First-principles data

Ni1 Ti1 Zn1 (space group No. 194)
functional: DFT (r2SCAN)
mass per unit volume: 7.23 g/cm³
formation energy with respect to competing phases: 69 meV atom⁻¹
E_coh: 3.92 eV atom⁻¹
total density of states (TDOS) at EF: 0.61 per eV per atom

thortveitite-type Mn₂P₂O₇
functional: r2SCAN+U
mass per unit volume: 3.71 g/cm³
formation energy with respect to competing phases: -30 meV atom⁻¹
experiment: density = 3.71 g/cm³ (monoclinic, 298 K)

B1 Nb1 Os1 (space group No. 62)
functional: DFT-PBE
mass per unit volume: 12.90 g/cm³
formation energy with respect to competing phases: 122 meV atom⁻¹
E_coh: 7.63 eV atom⁻¹
total density of states (TDOS) at EF: 0.49 per eV per atom

Lu3 Pt4 Si4 (space group No. 71)
functional: DFT (r2SCAN)
atomic volume: 17 Å³ per atom

Ba2GdWO6 (space group C2/m)
functional: r2SCAN+U
largest site-resolved magnetic moment: 6.83 Bohr magnetons
magnetization: 0.00 T
energy change from FM to the most stable non-FM ordering: -13 meV per magnetic atom

B4 Re1 V3 (space group No. 8)
functional: DFT-PBE
enthalpy of formation: -0.8 eV atom⁻¹

Ba1 Cu1 Sn1 (space group No. 194)
functional: DFT (r2SCAN)
enthalpy of formation: -0.4 eV atom⁻¹

Mo1 V1 W1 (space group No. 42)
functional: DFT (r2SCAN)
atomic volume: 15 Å³ per atom